DFT results

According to r2SCAN, a Ge atom occupying a Si lattice site in hexagonal tungsten disilicide (P6222) (1 in every 18 substituted) has a ΔE_sub of 0.8 eV.

At the r2SCAN+SOC level, a Zr atom occupying an Au lattice site in auricupride (AuCu3) (1 in every 8 substituted) shows a ΔE_sub of 0.3 eV.

At the LDA level, a Re atom occupying an Y lattice site in tetragonal Y2BiO2 (I4/mmm) (1 in every 10 substituted) (remark: doubtful: it includes the strain energy of another functional's geometry) shows a ΔE_sub of 8.6 eV.

At the TM level, a Cl atom occupying a Se lattice site (site 1 of 5) in monoclinic Hf2Pt3Se5Te5 (Cm) (1 in every 10 substituted) (remark: doubtful: it includes the strain energy of another functional's geometry) shows a ΔE_sub of 0.1 eV.

At the vdW-DF3-opt2 level, an Al atom occupying a Sn lattice site in cubic La6Sn2NO (Fm-3m) (1 in every 8 substituted) (remark: doubtful: it includes the strain energy of another functional's geometry) shows a ΔE_sub of 1.2 eV.

At the LDA level, a Sb atom occupying a Te lattice site (next to 1 Cd and 5 Pb) in triclinic Pb5CdSe3Te3 (P1) (1 in every 6 substituted) (remark: doubtful: it includes the strain energy of another functional's geometry) shows a ΔE_sub of 1.3 eV.

According to HSE06, Sb substituting for Co in PtCoO2 (R-3m) (1 in 7) has a ΔE_sub of 4.3 eV.

At the PBEsol level, a Cl atom occupying a S lattice site (3-fold site) in Chevrel-phase Mo6TlS8 (1 in every 16 substituted) shows a ΔE_sub of -0.3 eV.

According to AM05, a Si atom occupying a Ge lattice site in hexagonal Mn3SnGe2 (P6/mmm) (1 in every 12 substituted) (remark: doubtful: it includes the strain energy of another functional's geometry) has a ΔE_sub of -0.4 eV.

According to PBEsol, a Pd atom occupying a Ni lattice site in cubic TaNi4Cu (F-43m) (1 in every 16 substituted) has a ΔE_sub of 0.5 eV.

According to MACE-MPA-0 (machine-learned potential), an In atom occupying a Ga lattice site in rhombohedral LaPd2Ga (R-3m) (1 in every 8 substituted) has a ΔE_sub of 0.3 eV.

At the r2SCAN level, a S atom occupying an O lattice site in rhombohedral Cs3TeO3F3 (R3) (1 in every 9 substituted) shows a ΔE_sub of 1.9 eV.

According to rVV10, a Fe atom occupying a Te lattice site in hexagonal gallium telluride (P63/mmc) (1 in every 16 substituted) has a ΔE_sub of 3.5 eV.

According to r2SCAN, a Cl atom occupying a N lattice site (next to 3 Mo and 3 V) in trigonal V3Mo5N8 (P-3m1) (1 in every 16 substituted) (remark: doubtful) has a ΔE_sub of 2.7 eV.

According to AM05, a Ga atom occupying an Au lattice site (next to 9 Au and 3 Sn) in rhombohedral Au5Sn (R32) (1 in every 20 substituted) (remark: doubtful: it includes the strain energy of another functional's geometry) has a ΔE_sub of -0.1 eV.

At the r2SCAN level, a B atom occupying a C lattice site (site 2 of 2) in rhombohedral Ti5C4N (R-3m) (1 in every 16 substituted) shows a ΔE_sub of 1.3 eV.

According to PBEsol, a S atom occupying an O lattice site (next to 2 Bi) in rhombohedral Bi6MoO12 (R-3) (1 in every 24 substituted) has a ΔE_sub of 2.9 eV.

At the LDA level, Cl substituting for S (site 3 of 3) in TiSn3S7Se (R3m) (1 in 14) shows a ΔE_sub of -1.0 eV.

At the PBEsol level, a H atom occupying an O lattice site in cubic scandium oxide (1 in every 24 substituted) shows a ΔE_sub of 5.8 eV.

At the PBEsol level, Zn substituting for Si in Ba2PtSi (Amm2) (1 in 8) shows a ΔE_sub of 1.0 eV.

According to PBEsol, As substituting for O (6-fold site) in SrCu2O3 (Pmmn) (1 in 24) has a ΔE_sub of 5.5 eV.

At the MS-B86bl level, a Pt atom occupying a Cu lattice site in trigonal AuCu2InSn4 (P-3m1) (1 in every 8 substituted) (remark: doubtful: it includes the strain energy of another functional's geometry) shows a ΔE_sub of -1.2 eV.

According to HSE06, Ga substituting for Al in AlN (P42/mnm) (1 in 32) has a ΔE_sub of 2.0 eV.

According to r2SCAN, a Ti atom occupying a Si lattice site in A15 trimolybdenum silicide (1 in every 8 substituted) has a ΔE_sub of 1.2 eV.

At the r2SCAN+rVV10 level, a Mn atom occupying a Co lattice site (site 1 of 2) in tetragonal Co3NiSi8 (P4/mmm) (1 in every 12 substituted) shows a ΔE_sub of 1.7 eV.

At the MACE-MPA-0 (machine-learned potential) level, an Au atom occupying a Mg lattice site in tetragonal SrMg2InGe (I4mm) (1 in every 10 substituted) shows a ΔE_sub of -0.4 eV.

According to HSE06, a Lu atom occupying a Sr lattice site (10-fold site) in palmierite-type strontium orthovanadate (1 in every 6 substituted) (remark: doubtful: it includes the strain energy of another functional's geometry) has a ΔE_sub of 1.0 eV.

According to mBEEF, Ti substituting for Ta in Ta2Nb2Mn (I4/mmm) (1 in 10) (remark: doubtful: it includes the strain energy of another functional's geometry) has a ΔE_sub of 0.0 eV.

At the r2SCAN+D3(BJ)-ATM+SOC level, an Al atom occupying a Zn lattice site (next to 2 Se and 2 Te) in orthorhombic Zn4SSe2Te (Amm2) (1 in every 16 substituted) (remark: doubtful: it includes the strain energy of another functional's geometry) shows a ΔE_sub of 1.0 eV.

According to rVV10, a Ta atom occupying a Zr lattice site in orthorhombic ZrI2Cl (Ama2) (1 in every 8 substituted) has a ΔE_sub of 2.7 eV.

According to rev-vdW-DF2, a Zr atom occupying an Al lattice site in purple plague (AuAl2) (1 in every 32 substituted) (remark: doubtful: it includes the strain energy of another functional's geometry) has a ΔE_sub of 0.5 eV.

According to PBEsol, a Se atom occupying a Sb lattice site in hexagonal NaBeSb (P63/mmc) (1 in every 8 substituted) has a ΔE_sub of -0.3 eV.